Computed values

Within B2GP-PLYP-D3(BJ)//ωB97X-D3(BJ), the gas-phase dissociative ionization e⁻ + Ru(cod)(CO)3 → Ru(cod)(CO)2⁺ + CO + 2 e⁻ (cod: 1,5-cyclooctadiene) (remark: not checked against measurements) is found to have a 0 K thermochemical limit for the reaction of 8.25 eV.
Within PBE0-D3(BJ)//ωB97X-D3(BJ), the electron-induced fragmentation of a free Pd(OAc)2 molecule into Pd(OAc) + OAc⁺ + 2e⁻ with the ion in a rearranged structure (remark: not checked against measurements) is found to have a 0 K thermochemical limit for the reaction of 11.20 eV.
the gas-phase dissociative electron attachment e⁻ + FeCpCl → FeCl + Cp⁻ was studied in ωB97M-V//ωB97X-D3(BJ) (remark: not checked against measurements; a ground state's spin is unsure), where its 0 K thermochemical limit for the reaction equals 2.13 eV.
the gas-phase dissociative electron attachment e⁻ + Mg(iPr)Cl → Mg(iPr)⁻ + Cl was studied in B2GP-PLYP-D3(BJ)//ωB97X-D3(BJ) (remark: not checked against measurements), where its 0 K thermochemical limit for the reaction equals 3.95 eV.
Within ωB97M-V//ωB97X-D3(BJ), the RuCl3⁻ + OH channel of dissociative attachment to RuCl3(OH) in the gas phase (remark: not checked against measurements) is found to have a 0 K thermochemical limit for the reaction of -1.28 eV.
Within PBE0-D3(BJ)//ωB97X-D3(BJ), dissociative electron attachment to gas-phase BrNO yielding Br⁻ and NO (remark: not checked against measurements) is found to have a 0 K thermochemical limit for the reaction of -2.02 eV.
the gas-phase dissociative ionization e⁻ + ZnH → Zn + H⁺ + 2 e⁻ was studied in ωB97M-V//ωB97X-D3(BJ) (remark: not checked against measurements), where its 0 K thermochemical limit for the reaction equals 14.35 eV.
Within PBE0-D3(BJ)//ωB97X-D3(BJ), dissociative electron attachment to gas-phase AsH2Cl yielding Cl⁻ and AsH2 (remark: not checked against measurements) is found to have a 0 K thermochemical limit for the reaction of -0.38 eV.
the gas-phase dissociative ionization e⁻ + W(CO)2(NO) → W(CO)(NO)⁺ + CO + 2 e⁻ was studied in B2GP-PLYP-D3(BJ)//ωB97X-D3(BJ) (remark: not checked against measurements; spin-contaminated; a ground state's spin is unsure), where its 0 K thermochemical limit for the reaction equals 9.99 eV.
the Ru(C2H4)⁻ + CO channel of dissociative attachment to Ru(C2H4)(CO) in the gas phase was studied in B2GP-PLYP-D3(BJ)//ωB97X-D3(BJ) (remark: not checked against measurements; a ground state's spin is unsure), where its 0 K thermochemical limit for the reaction equals 1.97 eV.
the gas-phase ion-pair formation e⁻ + MoOCl → MoO⁺ + Cl⁻ + e⁻ was studied in CCSD(T)//ωB97X-D3(BJ) (remark: not checked against measurements; some of this molecule's thresholds have a large triples correction; a ground state's spin is unsure), where its 0 K thermochemical limit for the reaction equals 8.64 eV.
Within PBE0-D3(BJ)//ωB97X-D3(BJ), the gas-phase dissociative ionization e⁻ + SiMe2(vinyl) → SiMe(vinyl)⁺ + CH3 + 2 e⁻ (remark: not checked against measurements) is found to have a 0 K thermochemical limit for the reaction of 10.30 eV.
the gas-phase ion-pair formation e⁻ + MoO2(OiPr) → MoO2⁻ + OiPr⁺ (rearranged) + e⁻ was studied in ωB97M-V//ωB97X-D3(BJ) (remark: not checked against measurements), where its 0 K thermochemical limit for the reaction equals 7.98 eV.
Within r2SCAN-D4//ωB97X-D3(BJ), the gas-phase EI fragmentation pathway W(CO)5 + e⁻ → [W(CO)4]⁺ + CO + 2e⁻ (remark: not checked against measurements) is found to have a 0 K thermochemical limit for the reaction of 10.44 eV.
the gas-phase dissociative electron attachment e⁻ + GaMe2(SiCl3) → GaMe2 + SiCl3⁻ was studied in B2GP-PLYP-D3(BJ)//ωB97X-D3(BJ) (remark: not checked against measurements), where its 0 K thermochemical limit for the reaction equals 0.30 eV.
Within ωB97M-V//ωB97X-D3(BJ), the gas-phase dissociative electron attachment e⁻ + CH2=CHCN → C2H3⁻ + CN (parent molecule: acrylonitrile) (remark: not checked against measurements) is found to have a 0 K thermochemical limit for the reaction of 5.21 eV.
Within PBE0-D3(BJ)//ωB97X-D3(BJ), the gas-phase dissociative electron attachment e⁻ + MgBr → Mg + Br⁻ (remark: not checked against measurements) is found to have a 0 K thermochemical limit for the reaction of -0.53 eV.
the gas-phase dissociative electron attachment e⁻ + c-C5H10 → C5H9 (SMILES [CH]1CCCC1) + H⁻ (parent molecule: cyclopentane) was studied in PBE0-D3(BJ)//ωB97X-D3(BJ) (remark: not checked against measurements), where its 0 K thermochemical limit for the reaction equals 3.30 eV.
Within r2SCAN-D4//ωB97X-D3(BJ), the gas-phase ion-pair formation e⁻ + SiCp → Si⁺ + Cp⁻ + e⁻ (remark: not checked against measurements) is found to have a 0 K thermochemical limit for the reaction of 9.66 eV.
Within r2SCAN-D4//ωB97X-D3(BJ), the dipolar dissociation (DD) of an isolated GeCl3(OSiH3) molecule by electron impact to give GeCl3⁻ and isomerized SiH3O⁺ (remark: not checked against measurements) is found to have a 0 K thermochemical limit for the reaction of 6.73 eV.
Within B2GP-PLYP-D3(BJ)//ωB97X-D3(BJ), the gas-phase electron–ZrBr4 collision process yielding the ZrBr3⁺ fragment ion, a neutral Br atom and 2 free electrons (remark: not checked against measurements) is found to have a 0 K thermochemical limit for the reaction of 11.92 eV.
the gas-phase ion-pair formation e⁻ + CHClBrI → CHBrI⁺ + Cl⁻ + e⁻ was studied in B2GP-PLYP-D3(BJ)//ωB97X-D3(BJ) (remark: not checked against measurements), where its 0 K thermochemical limit for the reaction equals 7.42 eV.
Within B2GP-PLYP-D3(BJ)//ωB97X-D3(BJ), the gas-phase dissociative ionization e⁻ + ReO3(OH) → ReO2(OH) + O⁺ + 2 e⁻ (remark: not checked against measurements) is found to have a 0 K thermochemical limit for the reaction of 19.73 eV.
the gas-phase dissociative electron attachment e⁻ + InMe(NEt2) → In(NEt2) + CH3⁻ was studied in PBE0-D3(BJ)//ωB97X-D3(BJ) (remark: not checked against measurements), where its 0 K thermochemical limit for the reaction equals 0.84 eV.